formula; symmetry; case; theory; remark; result; measured
CuIr3; P4/mmm; -; SevenNet-0 (machine-learned potential); -; "shear modulus (Hill average) 54.66 GPa; Young's modulus (Hill average) 154.1 GPa; elastic constant C11 447.0 GPa; elastic constant C12 249.0 GPa; elastic constant C13 242.1 GPa; elastic constant C33 287.2 GPa"; -
Ca2H2Se; I4/mmm; -; BEEF-vdW; -; "shear modulus (Hill average) 24.26 GPa; Young's modulus (Hill average) 61.62 GPa; elastic constant C11 115.8 GPa; elastic constant C12 8.33 GPa; elastic constant C13 17.61 GPa"; -
Ge3Hf4Si; Pm; -; PET-OMat-S (machine-learned potential); -; "shear modulus (Hill average) 64.09 GPa; Young's modulus (Hill average) 164.9 GPa; highest zone-centre vibration of the computed cell 337.8 cm⁻¹; energy of mixing from HfSi and HfGe in the Pnma structure 7.074 meV/atom; Poisson's ratio (Hill average) 0.287; longitudinal speed of sound in a polycrystal 4.424 km/s"; -
RuSbV; F-43m; at the lattice parameters of VFeSb; PBEsol; -; "shear modulus (Hill average) 58.84 GPa; Young's modulus (Hill average) 166.0 GPa; elastic constant C11 399.7 GPa; elastic constant C12 264.8 GPa; elastic constant C44 53.71 GPa; Poisson's ratio (Hill average) 0.411"; -
LiSr2AgP2; P-6m2; -; MACE-MPA-0 (machine-learned potential); -; "shear modulus (Hill average) 31.75 GPa; Young's modulus (Hill average) 79.17 GPa; elastic constant C11 109.8 GPa; elastic constant C12 37.74 GPa; elastic constant C13 28.53 GPa; elastic constant C33 72.01 GPa"; -
CdO2Rb2; I4/mmm; -; MACE-MPA-0 (machine-learned potential); -; "shear modulus (Hill average) 9.57 GPa; Young's modulus (Hill average) 24.70 GPa; elastic constant C11 25.66 GPa; elastic constant C12 7.19 GPa; elastic constant C13 16.67 GPa; elastic constant C33 74.70 GPa"; -
Cl4InK; I4_1/a; -; PBEsol; -; "shear modulus (Hill average) 5.47 GPa; Young's modulus (Hill average) 14.33 GPa; elastic constant C11 21.72 GPa; elastic constant C12 10.93 GPa; elastic constant C13 8.37 GPa; elastic constant C33 16.76 GPa"; -
GaRhS; Pmn2_1; -; GAM; -; "shear modulus (Hill average) 45.69 GPa; Young's modulus (Hill average) 112.4 GPa; Poisson's ratio (Hill average) 0.230; longitudinal speed of sound in a polycrystal 4.475 km/s; transverse speed of sound in a polycrystal 2.650 km/s"; -
TiNb5; C2/m; -; PET-OMat-S (machine-learned potential); -; "shear modulus (Hill average) 19.54 GPa; Young's modulus (Hill average) 56.26 GPa; Poisson's ratio (Hill average) 0.440; longitudinal speed of sound in a polycrystal 4.810 km/s; transverse speed of sound in a polycrystal 1.580 km/s; elastic Debye temperature 203.8 K"; -
CsH5K2Rb2; C2/m; -; PBEsol; -; "shear modulus (Hill average) 9.17 GPa; Young's modulus (Hill average) 22.02 GPa; Poisson's ratio (Hill average) 0.201; longitudinal speed of sound in a polycrystal 3.108 km/s; transverse speed of sound in a polycrystal 1.901 km/s"; -
N4RuTiV2; P-3m1; -; SevenNet-0 (machine-learned potential); -; "shear modulus (Hill average) 79.26 GPa; Young's modulus (Hill average) 219.1 GPa; elastic constant C11 470.1 GPa; elastic constant C12 243.8 GPa; elastic constant C13 209.5 GPa; elastic constant C33 522.7 GPa"; -
Ag2Cu3Pt; P-6m2; -; EAM (force field); -; "shear modulus (Hill average) 34.18 GPa; Young's modulus (Hill average) 92.90 GPa; elastic constant C11 186.0 GPa; elastic constant C12 114.5 GPa; elastic constant C13 65.62 GPa; elastic constant C33 146.9 GPa"; -
SOD-MgO; -; -; PBEsol; -; "shear modulus (Hill average) 33.53 GPa; Young's modulus (Hill average) 90.38 GPa; elastic constant C11 190.2 GPa; elastic constant C12 53.34 GPa; elastic constant C44 19.87 GPa"; "MgO (Fm-3m): shear modulus 130 GPa; MgO (cubic, Fm-3m): Young's modulus 300 GPa (polycrystal, 293 K)"
Ga2IClBr4; P1; -; PET-OMat-S+D3(BJ) (machine-learned potential); -; "shear modulus (Hill average) 8.61 GPa; Young's modulus (Hill average) 21.95 GPa; Poisson's ratio (Hill average) 0.275"; -
Hg2ZnSeTe2; I-4m2; -; PBEsol; -; "shear modulus (Hill average) 16.49 GPa; Young's modulus (Hill average) 44.33 GPa; elastic constant C11 74.16 GPa; elastic constant C12 27.32 GPa; elastic constant C13 40.71 GPa; elastic constant C33 60.61 GPa"; -
Cd2Hg4S3Se2Te; P1; -; PBEsol; -; "shear modulus (Hill average) 14.58 GPa; Young's modulus (Hill average) 40.06 GPa; highest zone-centre vibration of the computed cell 273.1 cm⁻¹; energy of mixing from CdHg2S2Se and CdHg2Te2Se in the Cmc21 structure 8.261 meV/atom; Poisson's ratio (Hill average) 0.374; longitudinal speed of sound in a polycrystal 3.208 km/s"; -
AlMg2NaTe4; I-42m; -; PET-OMAD-S (machine-learned potential); -; "shear modulus (Hill average) 9.07 GPa; Young's modulus (Hill average) 24.77 GPa; elastic constant C11 43.56 GPa; elastic constant C12 27.04 GPa; elastic constant C13 26.74 GPa; elastic constant C33 32.28 GPa"; -
LiNaPRb; R3m; -; PET-OMat-S (machine-learned potential); -; "shear modulus (Hill average) 7.93 GPa; Young's modulus (Hill average) 20.31 GPa; elastic constant C11 43.37 GPa; elastic constant C12 10.61 GPa; elastic constant C13 3.83 GPa; elastic constant C33 23.85 GPa"; -
Hg2MgSe2Te; Imm2; -; PBEsol; -; "shear modulus (Hill average) 13.41 GPa; Young's modulus (Hill average) 36.65 GPa; Poisson's ratio (Hill average) 0.366; longitudinal speed of sound in a polycrystal 3.108 km/s; transverse speed of sound in a polycrystal 1.429 km/s; elastic Debye temperature 154.3 K"; -
AsCuSSi; R3m; -; SevenNet-0 (machine-learned potential); -; "shear modulus (Hill average) 23.02 GPa; Young's modulus (Hill average) 62.14 GPa; elastic constant C11 105.8 GPa; elastic constant C12 60.54 GPa; elastic constant C13 44.24 GPa; elastic constant C33 111.3 GPa"; -
Ta4Ge3P; C2; -; MACE-MPA-0 (machine-learned potential); -; "shear modulus (Hill average) 79.08 GPa; Young's modulus (Hill average) 204.1 GPa; highest zone-centre vibration of the computed cell 272.9 cm⁻¹; Poisson's ratio (Hill average) 0.291; longitudinal speed of sound in a polycrystal 4.755 km/s; transverse speed of sound in a polycrystal 2.583 km/s"; -
MgTaSb; P4/nmm; -; PET-OMAD-S (machine-learned potential); doubtful: the cell is unstable against strain in DFT; "shear modulus (Hill average) 29.02 GPa; Young's modulus (Hill average) 78.33 GPa; elastic constant C11 115.2 GPa; elastic constant C12 102.4 GPa; elastic constant C13 49.23 GPa; elastic constant C33 150.0 GPa"; -
Ag2AlBTeSe3; P1; -; r²SCAN; -; "shear modulus (Hill average) 18.94 GPa; Young's modulus (Hill average) 51.04 GPa; highest zone-centre vibration of the computed cell 536.5 cm⁻¹; energy of mixing from Ag2AlBSe4 and Ag2AlBTe4 in the I-4 structure 9.522 meV/atom; Poisson's ratio (Hill average) 0.347; longitudinal speed of sound in a polycrystal 3.821 km/s"; -
Cd4ZnS3Te2; R3m; -; Stillinger-Weber (force field); -; "shear modulus (Hill average) 28.24 GPa; Young's modulus (Hill average) 73.36 GPa; elastic constant C11 100.5 GPa; elastic constant C12 41.63 GPa; elastic constant C13 39.22 GPa; elastic constant C33 106.3 GPa"; -
AuLu3O6; P-1; -; SevenNet-l3i5 (machine-learned potential); -; "shear modulus (Hill average) 65.70 GPa; Young's modulus (Hill average) 172.3 GPa; Poisson's ratio (Hill average) 0.312; longitudinal speed of sound in a polycrystal 4.803 km/s; transverse speed of sound in a polycrystal 2.512 km/s; elastic Debye temperature 355.4 K"; -
PdPtTi2; P4/mmm; -; EAM (force field); -; "shear modulus (Hill average) 32.33 GPa; Young's modulus (Hill average) 90.34 GPa; elastic constant C11 163.8 GPa; elastic constant C12 125.7 GPa; elastic constant C13 143.3 GPa; elastic constant C33 180.1 GPa"; -
AsBr5Sn4; C2/m; -; PET-OMat-S (machine-learned potential); -; "shear modulus (Hill average) 5.52 GPa; Young's modulus (Hill average) 14.16 GPa; highest zone-centre vibration of the computed cell 156.5 cm⁻¹; Poisson's ratio (Hill average) 0.283; longitudinal speed of sound in a polycrystal 2.034 km/s; transverse speed of sound in a polycrystal 1.119 km/s"; -
Al2La2SSe3; Cm; -; PBEsol; -; "shear modulus (Hill average) 40.08 GPa; Young's modulus (Hill average) 100.1 GPa; highest zone-centre vibration of the computed cell 332.1 cm⁻¹; energy of mixing from LaAlSe2 and LaAlS2 in the Pm structure 17.13 meV/atom; Poisson's ratio (Hill average) 0.249; longitudinal speed of sound in a polycrystal 4.741 km/s"; -
SSc2Se3Zn; P1; -; PET-OMat-S (machine-learned potential); -; "shear modulus (Hill average) 9.28 GPa; Young's modulus (Hill average) 24.66 GPa; highest zone-centre vibration of the computed cell 324.8 cm⁻¹; Poisson's ratio (Hill average) 0.329; longitudinal speed of sound in a polycrystal 3.176 km/s; transverse speed of sound in a polycrystal 1.605 km/s"; -
AgAlTe2; P-4m2; -; PET-OMat-S (machine-learned potential); -; "shear modulus (Hill average) 15.77 GPa; Young's modulus (Hill average) 42.11 GPa; elastic constant C11 69.22 GPa; elastic constant C12 22.55 GPa; elastic constant C13 35.44 GPa; elastic constant C33 58.93 GPa"; -
HgZnSeTe; P3m1; -; Stillinger-Weber (force field); -; "shear modulus (Hill average) 18.22 GPa; Young's modulus (Hill average) 49.05 GPa; elastic constant C11 76.08 GPa; elastic constant C12 41.13 GPa; elastic constant C13 39.18 GPa; elastic constant C33 86.56 GPa"; -
AgAuCs6O2; P-6m2; -; SevenNet-0+D3(BJ) (machine-learned potential); -; "shear modulus (Hill average) 4.69 GPa; Young's modulus (Hill average) 12.64 GPa; highest zone-centre vibration of the computed cell 295.9 cm⁻¹; energy of mixing from Cs3AuO and Cs3AgO in the P63/mmc structure 0.744 meV/atom; Poisson's ratio (Hill average) 0.347"; -